Simulation summary

crystal & symmetry & method & remark & result \\
\hline
Pt$_2$Ag$_3$Au$_2$ & C2/m, no. 12 & r2SCAN & - & CIE L* 81; CIELAB a* (+ red, − green) 1; colour coordinate b* 4; CIELAB chroma 5 \\
Ti6MoCo & I4/mmm & r2SCAN & metallic, and in good metals electrons carry most of the heat & bulk modulus divided by modulus of rigidity 2.61; v$_l$ 5.67 km/s; transverse acoustic velocity 2.85 km/s; average speed of sound 3.20 km/s; T$_{Debye}$ 378 K; minimum phonon thermal conductivity 1.0 W/mK \\
EuCr2As2 & I4/mmm & r2SCAN & - & maximum spin moment within an atomic sphere 6.81 μ_B \\
Pd$_4$SbTe & Cmc2$_1$, no. 36 & r2SCAN & - & average QTAIM charge of Pd -0.19 e; average QTAIM charge of Sb 0.62 e; average QTAIM charge of Te 0.14 e \\
Li$_2$Hg$_2$IrO$_6$ & C2/m, no. 12 & r2SCAN & - & E$_f$ -1.0 eV/atom \\
La$_5$NiGe$_2$ & Pbam, no. 55 & r2SCAN & - & interband imaginary permittivity ε″ at 3 eV 14; interband imaginary permittivity ε″ at 5 eV 7.5 \\
G-type praseodymium pyrosilicate & - & r2SCAN & - & average QTAIM charge of Pr 2.32 e; average QTAIM charge of Si 3.31 e; average QTAIM charge of O -1.61 e \\
Sr$_2$Mg$_4$GaSn$_3$ & P$\bar{4}$m2, no. 115 & r2SCAN & - & E$_f$ -0.5 eV/atom \\